Computed values

## gas-phase dissociative electron attachment e⁻ + PhNHMe → Ph + NHMe⁻, parent molecule: N-methylaniline
B2GP-PLYP-D3(BJ)//ωB97X-D3(BJ) results
remark: not checked against measurements
thermochemical threshold Eth(0 K): 3.91 eV

## gaseous Ta(NtBu)(NEt2)2, name: (tert-butylimido)bis(diethylamido)tantalum
binary-encounter-Bethe (BEB) theory on Hartree-Fock orbitals with an ωB97M-V threshold results
remark: not checked against measurements; Hartree-Fock's electronic state may differ from DFT's
total ionisation cross section σ_ion for 8 eV electrons: 0.399 Å²
total ionisation cross section σ_ion for 10 eV electrons: 1.11 Å²
total ionisation cross section σ_ion for 12 eV electrons: 2.50 Å²
total ionisation cross section σ_ion for 15 eV electrons: 5.99 Å²
total ionisation cross section σ_ion for 20 eV electrons: 15.1 Å²
total ionisation cross section σ_ion for 30 eV electrons: 28.8 Å²

## (2×1) Si(100) with H on every dimer atom, one each, etch step (*Ge)(*Si)(*SiH)SiH + H2O2(g) → (*Ge)(*SiH)SiH(OH) + *Si(OH) (H2O2 breaking the Si-Si back bond; Ge in place of one of the site's Si neighbours), simulation cell with a 1.18 nm² cross-section parallel to the surface
r2SCAN+rVV10 results
remark: not checked against measurements
E_ads before reaction (negative = bound): -0.30 eV
reaction energy ΔEr from the isolated reactants to the product: -4.20 eV

## clean W(110), reaction Hf(NMe2)4 → Hf(NMe2)3* + NMe2* (Hf(NMe2)4 = tetrakis(dimethylamido)hafnium), cell footprint 1.13 nm²
r2SCAN+rVV10 results
remark: not checked against measurements
reaction energy to the adsorbed products, relative to the separated reactants: -4.24 eV

## reaction Ir(MeCp)(chd)* + O* → Ir(cyclo[C(CH2)CHCHCHCH])(chd)* + OH* on Ir(111) precovered with 5.0 O per nm², 1.61 nm² cell, chd: 1,3-cyclohexadiene
rev-vdW-DF2 results
remark: this method missed its lab check on clean surfaces' barriers; the clean surface's cell may differ in width
TS energy shift, covered minus clean surface, gas-referenced: 0.38 eV

## HfF₄(100), reaction Hf(hfac)2* + 2 F* → Hf vacancy + HfF2(hfac)2(g) at a top Hf atom (originally bonded to 6 F), simulation cell with a 1.52 nm² cross-section parallel to the surface
rev-vdW-DF2//r2SCAN+rVV10 results
remark: not checked against measurements; a state may be metastable; crowded by its periodic images
desorption energy (E_des) of the etch product: 2.69 eV

## bulk solid phase of YF₃ [Pnma], etch reaction YF3(s) + pyridine(g) → YF3(py)(g) (py = pyridine)
ωB97M-V//r2SCAN+rVV10 results
remark: only r2SCAN+rVV10 has a lab check's verdict
energy of the overall reaction per atom removed: 3.36 eV

## clean Ru(0001), Cl atom (bonded to 3 Ru of the surface) of reacted SiMeCl3 (split into CH3Cl2Si (on Ru) and Cl (on Ru)), coverage 0.99 × 10¹⁴ cm⁻²
RPBE ΔSCF on r2SCAN+rVV10 geometries results
remark: its lab check passed, but had no case like this; other products may be lower
binding energy of the Cl 2p3/2 photoemission line (zero at the Fermi level, calibrated using one measured line): 198.93 eV

## reaction MoHCp2* → MoH(Cp)* + (Cp)* on Mo(110)
harmonic transition-state theory on r2SCAN+rVV10//rev-vdW-DF2 results
remark: the same calculation in rev-vdW-DF2 missed its lab check on barriers; the saddle has no imaginary mode on a rigid slab
200 °C forward rate constant, log10(k/s⁻¹): 9.8
300 °C forward rate constant, log10(k/s⁻¹): 10.3
400 °C forward rate constant, log10(k/s⁻¹): 10.8
log10(k_rev/s⁻¹) at 300 °C, per site at unit coverages: 7.5

## a-GaZnO (Ga:Zn = 2:1), Zn atom (bonded to 4 O at 1.91 to 2.11 Å), pristine, quenched model 2
r2SCAN with semicore states results
remark: such values missed their lab check; a learned potential made the glass
nuclear quadrupole coupling constant C_Q of ⁶⁷Zn: 21.0 MHz

## B-tantalum pentoxide [C2/c, No. 15], substitutional Ce impurity at the Ta site
r2SCAN meta-GGA results
closest cerium–oxygen distance, charge state +1: 2.07 Å
Ce dopant offset from the lattice site at q = +1: 0.42 Å
closest cerium–oxygen distance, charge state -2: 2.15 Å
Ce dopant offset from the lattice site at q = -2: 0.17 Å

## Rh3Tl2S2 [R-3m], r2SCAN structure
r2SCAN + Boltzmann transport with a constant mean free path results
remark: this method missed its lab check
normal Hall coefficient at 295 K (low field along a, negative for n-type conduction): 4.44 ×10⁻¹⁰ m³/C
RH (ordinary, B → 0, B ∥ c, T = 295 K, negative if electron-like): 7.79 ×10⁻¹⁰ m³/C
ordinary ⟨RH⟩ (295 K, B → 0, orientation average): 5.56 ×10⁻¹⁰ m³/C

## gaseous CoBr(CO), name: bromo(carbonyl)cobalt
binary-encounter-Bethe (BEB) theory on Hartree-Fock orbitals with an ωB97M-V threshold results
remark: not checked against measurements; Hartree-Fock's electronic state may differ from DFT's
total electron-impact ionization cross section at the peak: 9.69 Å²
incident electron energy at maximum ionization cross section: 80 eV

## gaseous Ir(MeCp)(cod), name: (1,5-cyclooctadiene)(methylcyclopentadienyl)iridium
r2SCAN-D4//ωB97X-D3(BJ) results
remark: not checked against measurements; the ion is at best metastable
adiabatic electron affinity Eea: -0.53 eV
VDE (anion): 0.33 eV

## bare α-Al2O3(0001), surface O atom (bonded to H and 3 Al; donating an H bond to O; 0.1 Å below the adsorbate-free surface's top heavy atom) beside reacted HCOOH (split into CHO2 (on Al) and H (on O)), coverage 0.73 per nm²
r2SCAN on r2SCAN+rVV10 geometries results
remark: other products may be lower
Bader charge on O in the ground state: -1.60 e
Q_Bader of O (final state, incl. core-hole charge): -0.95 e

## Al₂SiO₅ in non-crystalline form, reaction Al-O + H2O → Al-OH + H-O of one molecule with one Al-O bond, one bond chosen as representative, 1.8 Å long, coordination 4 O at the attacked Al and 3 Al at the leaving O, angles to the bond at that O 123° and 127°
transition-state theory on r2SCAN+rVV10 results
remark: not checked against measurements; a learned potential made the glass; other bonds change too; may be several orders of magnitude too high; the search is unsure in glasses with a metal; the attacked bond doesn't fully break; no tunnelling or back reaction
log10 of the first-order rate constant in s⁻¹ at 25 °C for a molecule adjacent to the bond: -2.3
decadic logarithm of the rate in s⁻¹, normalised per bond, with the dissolved molecules in equilibrium with 1 bar of gas at 25 °C: -23.8

## MoSSe/WSe₂ bilayer (AbA BaB stacking, top layer ordered S-Mo-Se from the interface outward), stacking sequence read from the bottom up, capital letters denote anions, lattice-matched by strain
rev-vdW-DF2 results
remark: not checked against measurements; sensitive to the choice of valence shells
interlayer gap Δz between the interfacial atomic planes: 3.090 Å

## amorphous Al₂O₃/amorphous Si₃N₄ heterostructure, Al atom (bonded to 5 O at 1.80 to 1.91 Å; 5.3 Å into the amorphous Al2O3 from the interface) in a stack
PBEsol ΔSCF on HSE06 geometries results
remark: atoms' shifts narrowly missed their lab check; one small model of the interface; the frozen core made Al's shifts 12% off in test molecules
aluminum 2p binding energy minus its average over the interior of the amorphous Al₂O₃ layer: -0.13 eV
initial-state contribution to the Al 2p core-level shift relative to the mean line inside the amorphous Al₂O₃: -0.10 eV
Al 2p binding-energy shift due to final-state effects (reference: average line inside the amorphous Al₂O₃ film): -0.03 eV

## hydroxylated monoclinic ZrO2(-111), with 4.5 bridging OH per nm², carrying the product of O-H* + Ru(tmm)(CO)3 → O-Ru(CO)3(tmm·H)*, reaction Ru(CO)3(tmm·H)* + H2 → RuH(CO)3(tmm·H)* + H* (with that H on an atom that held the fragment), cell footprint 1.33 nm²
ωB97M-V//r2SCAN+rVV10 results
remark: not checked against measurements; the reference surface relaxed to a lower form; the surface rearranged as it relaxed
transition-state energy relative to the separated reactants: 1.20 eV
reaction energy to the adsorbed products, relative to the separated reactants: -0.59 eV

## gas-phase dissociative electron attachment e⁻ + SnH(NMe2) → Sn(NMe2) + H⁻
CCSD(T)//ωB97X-D3(BJ) results
remark: not checked against measurements
thermochemical threshold Eth(0 K): 2.00 eV

## clean Cu(111), reaction [C5H9O2]* + HfCp(NMe2)3 → NMe2* + [C5H9O2]Hf(C5H5)(NMe2)2* (HfCp(NMe2)3 = (cyclopentadienyl)tris(dimethylamido)hafnium) at a full inhibitor layer of pivalic acid (bound by tBuCOOH → C5H9O2* + ½ H2; 3.4 per nm²), less one molecule per cell,, 10 Pa gas pressure, 1.48 nm² cell
transition-state theory on rev-vdW-DF2//r2SCAN+rVV10 results
remark: not checked against measurements; a lower path may exist; with estimated vibrations
log10 of the rate constant from the adsorbed state in s⁻¹ at 250 °C: -3.5

## monoclinic HfO2 [P21/c], N on O's site next to interstitial F, charge -1, spin 1/2, on the O site with 3 Hf at a mean 2.08 Å, about C1 symmetry, nucleus: F with 1 N at 2.15 Å, 3 Hf at 2.20 to 2.57 Å and 3 O at 2.34 to 2.46 Å, part of the defect, 2.15 Å from the atom with the most spin
r2SCAN on HSE06 geometries results
remark: this charge is never the stable one
local spin population from Voronoi analysis: 0.086 electrons

## aluminum nitride [P6₃mc, No. 186], Al knock-on, hexagonal wurtzite lattice, struck atom bound to 4 nitrogen atoms, cell of 192 atoms at 0 K, knocked in the [0.91 -0.22 -0.69 -1] direction, 48° from heading straight for a bonded atom, initial line of flight missing the nitrogen atom 4.3 Å ahead by 0.9 Å
r2SCAN molecular dynamics results
remark: not checked against measurements
stored energy E_stored of the relaxed displacement damage from a primary knock-on atom of 42.8 eV: 11.44 eV

## S in place of one Co atom in the top plane of the ferromagnetic Co(0001) surface
r2SCAN+rVV10 on rescaled rev-vdW-DF2 geometries results
remark: the same calculation in rev-vdW-DF2 missed its lab check on pure metals
substitutional formation energy (S from H₂S(g) − H₂(g), Co to ferromagnetic solid Co): -1.27 eV
segregation energy relative to the equivalent site 4.0 Å below the surface (negative if this site is favored): -1.97 eV